Simulation summary

[vdW-DF-C09] rhombohedral Ga7P4As3 [R3m]: harmonic average of the effective mass of holes over crystal directions = 0.160 m_e
[PBEsol] monoclinic ZrNb2VN4 [P2/m], spins antiparallel between neighbouring (100) planes: N(E) within ~0.4 eV of E_F = 0.548 states/eV per atom, largest atomic spin magnetic moment = 0.585 μB
[mBJ] orthorhombic Al4AsSb3 [Amm2]: theoretical energy gap = 1.1 eV
[PBEsol] SrIr2B2 [Fddd], +4.5% biaxial strain in the (001) plane: N(E) within ~0.2 eV of E_F = 0.253 states/eV per atom, strain energy E_s = 44.45 meV/atom, average in-plane stress (σ_xx + σ_yy)/2 (tensile > 0) = 9.913 GPa